First-principles data

In experiments on LiHF2 (R-3m), the density is 2.22 g/cm³.
Q: What does PBE give for LiHF2 (P4/mmm)?
A: The ρ is 1.571 g/cm^3, the average distance from each atom to its closest neighbor is 1.823 Å, the a-axis length is 3.638 Å, the c lattice constant is 3.670 Å and the mean bond length between the Li site and its 2 nearest neighbours is 1.819 Å.

Q: What does CHGNet 0.3.0 (machine-learned potential) give for FeMnGe (P6₃/mmc) (+0.5% biaxial strain in the (0001) plane)?
A: The volume is 12 Å^3/atom.

Task: estimate the PBEsol result for AlIn₅Sb₆ (P3m1) (on the lattice of Ga5AlSb6).
Answer: average distance from each atom to its closest neighbor 2.637 Å and mean bond length between the In site and its 4 nearest neighbours 2.667 Å

Task: estimate the PBE result for BiNb (I4₁md).
Answer: a-axis length 3.854 Å, c lattice constant 12.53 Å, ρ 10.77 g/cm^3, average distance from each atom to its closest neighbor 2.890 Å, shortest Nb–neighbor distance in the first coordination shell 2.890 Å and distance from niobium to the furthest atom in its first coordination sphere 2.896 Å

Task: estimate the PBE result for Co₈TiNb₂Ta (P3m1) (+1.5% uniaxial strain along [0001], other dimensions held).
Answer: average distance from each atom to its closest neighbor 2.498 Å, shortest Ti–neighbor distance in the first coordination shell 2.785 Å and distance from titanium to the furthest atom in its first coordination sphere 2.913 Å

Task: estimate the PBEsol result for NbMg₁₄Na (P6̄m2) (+3% biaxial strain in the (11-20) plane) (remark: doubtful).
Answer: energy relative to the unstrained structure 7.976 meV atom⁻¹

Task: estimate the MACE-MPA-0 (machine-learned potential) result for VMnS₄ (Cmmm).
Answer: G_Hill 28.14 GPa, isotropic Young's modulus in the Voigt–Reuss–Hill (VRH) scheme 75.15 GPa, polycrystalline Poisson's ratio ν (Hill average) 0.335, v_L (polycrystal) 5.483 km s⁻¹, aggregate shear-wave velocity V_S 2.731 km s⁻¹ and Debye temperature Θ_D from the average sound velocity 353.6 K

Q: What does PBE give for Mg₄GeSiO₈ (P3m1)?
A: The ΔE_f is -2.5 eV per atom.

Q: What does HSE06 give for a two-dimensional structure of ordered PbS₀.₅Se₀.₅ (remark: doubtful)?
A: The EA is 2.8 eV.

Task: estimate the r2SCAN+rVV10 result for SnCl₄ (P2/c) (remark: doubtful).
Answer: harmonic mean of the directional hole effective masses 2.019 mₑ

Task: estimate the PBE result for ZrHfGe₂O₈ (I4̄) (-4.5% biaxial strain in the (001) plane).
Answer: a-axis length 4.679 Å, c lattice constant 11.13 Å, ρ 7.399 g/cm^3, average distance from each atom to its closest neighbor 1.812 Å, shortest Zr–neighbor distance in the first coordination shell 2.076 Å and distance from zirconium to the furthest atom in its first coordination sphere 2.328 Å

Q: What does Stillinger-Weber (force field) give for ordered Hg₀.₂₅Zn₀.₇₅S (P3m1) (-1.5% biaxial strain in the (0001) plane)?
A: The volume is 21 Å^3/atom.

Q: What does SevenNet-0 (machine-learned potential) give for GeTiSe4 (Cmmm)?
A: The ΔE_f is -0.5 eV per atom.

Task: estimate the PBE result for VTiW₂O₈ (Pmmm) (remark: doubtful).
Answer: volume 11 Å^3/atom

Q: What does PBEsol give for ordered K₀.₅Li₀.₅Te (P6₃/mmc) (at 6 GPa)?
A: The ΔV/V_0 is -19.74 %.

Task: estimate the PBE result for SnTiS₄ (Imma) (+0.5% uniaxial strain along [010]).
Answer: a-axis length 6.980 Å, b lattice parameter 7.472 Å, c lattice constant 10.36 Å, ρ 3.625 g/cm^3, average distance from each atom to its closest neighbor 2.482 Å and shortest Ti–neighbor distance in the first coordination shell 2.443 Å